Simulation summary

crystal  symmetry  case  theory  remark  result
Ga5P3Sb2  Imm2  Sn substituting for P (site 1 of 2), 1 in 9  DFT-HSE06  -  calculated largest Eg near the Fermi energy 0.811 eV; calculated energy of the lowest unoccupied state relative to the highest occupied state 0.000 eV
HfTiNi2  R-3m  (11-20) surface, 4.1 Å film  DFT-r2SCAN  -  workfunction 3.71 eV
TiMoSTe3  P3m1  Ta substituting for Ti, 1 in 4  DFT-HSE06  doubtful  total magnetic moment per cell 0.500 μ_B; largest local spin magnetic moment μ_spin 0.108 μ_B
Fe5WSi4  P4/mmm  -  MACE-MPA-0 (machine-learned potential)  -  elastic stiffness coefficient c44 136.0 GPa; Hill-averaged Poisson ratio 0.289; isotropic aggregate VP 6.980 km/s; aggregate shear-wave velocity VS 3.805 km/s; elastic Debye temperature θD 573.7 K
CdInSbS  R3m  (11-20) surface, 8.8 Å film  TM  doubtful: it includes the strain energy of another functional's geometry  E_surf 0.33 J m⁻²
Sb3 Se4  -  freestanding sheet  OFR2  -  workfunction 4.48 eV
YScO3  Pnma  -  TM  doubtful: it includes the strain energy of another functional's geometry  heat of formation -3.66 eV per atom
InGa4Al  C2/m  -  DFT-HSE06  doubtful  electronic DOS in a window of about ±0.2 eV centered on the Fermi energy 0.342 states/eV per atom
orthorhombic Co5 Mo1 Ti6(010) surface  Cmmm, no. 65  18.8 Å film  HISS  -  workfunction 4.48 eV
tetragonal Ag1 Ga1 Sc2(110) surface  P4/mmm, no. 123  7.0 Å film  DFT-r2SCAN  -  nearest-neighbor distance averaged over all atoms 2.846 Å; z_max − z_min of the slab's atomic positions 5.092 Å; minimum distance between any two atoms 2.771 Å
trigonal Fe2Si (diiron silicide)  P-3m1, no. 164  -  OFR2  -  electronic DOS in a window of about ±0.4 eV centered on the Fermi energy 0.532 states/eV per atom; DOS spin polarization near EF 44.23 %; largest local spin magnetic moment μ_spin 2.573 μ_B
SrVSbO6  Cm  -  DFT-HSE06  doubtful  electron band mass 3.93 mₑ